Computed values

As₂Se₃ (No. 12), small electron polaron
functional: r2SCAN+rVV10
remark: no self-trapped carrier was found
stabilisation energy of the self-trapped state: 0.00 eV

WMo₂Te₂Se₄ (No. 156), selenium vacancy defect, site 1a at 0 0 0.39
functional: r2SCAN+rVV10 with HSE06 band edges
emission FWHM at room temperature for hole capture in charge state -1: 0.17 eV

Ca₅MgZn₂ (No. 140), (110) surface plane, top layer 2 Ca, then Ca₂Mg₂ and, on the other side, top layer Zn, then Ca₄Zn₂
functional: DFT-r2SCAN
mean surface excess energy per unit area: 0.67 J m⁻²
average tensile surface stress (τ11 + τ22)/2: -0.1 N/m

MgSiAsP (No. 9), silicon-on-magnesium antisite
functional: r2SCAN with HSE06 band edges
no-phonon line energy for hole trapping by the defect in charge state +1: 1.22 eV
relaxation energy for hole capture in charge state +1: 0.37 eV
mean phonon energy of the q → q + 1 hole-capture transition with q = +1: 31 meV
lower-bound estimate of the Huang–Rhys parameter S for hole trapping in charge state +1: 11.9
classical nonradiative hole-trapping barrier (defect charge +1 before capture): 0.49 eV
vertical emission energy for radiative hole capture by the +1 state: 0.85 eV

ZnGaAlO₄ (No. 74), zinc vacancy defect
functional: r2SCAN with HSE06 band edges
charge-state transition level (-1/-2) referenced to the VBM: 2.24 eV
charge-state transition level (-1/-2) under the CBM: 2.86 eV

BaTi2O5 (C2), (001) surface, ending in half a plane of Ba over O
functional: DFT-r2SCAN
mean surface excess energy per unit area: 0.81 J m⁻²
average tensile surface stress (τ11 + τ22)/2: 1.5 N/m

CdIn₄P₄Se (No. 160), substitutional magnesium on the indium site, site 3a at 0 0 0.59
functional: DFT-HSE06
charge-state transition level (0/-1) referenced to the VBM: 0.06 eV
charge-state transition level (0/-1) under the CBM: 1.19 eV

Ca₂CrHfO₆ (No. 14), (101̄) surface plane, top layer O, then O and O, from the bulk band edges
functional: r2SCAN+U
valence band maximum below the vacuum level: 5.59 eV